DFT results

Zr6TaRh5 in Immm, No. 71 / r2SCAN meta-GGA / Im ε_inter at ħω = 3 eV: 13 / Im ε_inter at ħω = 5 eV: 12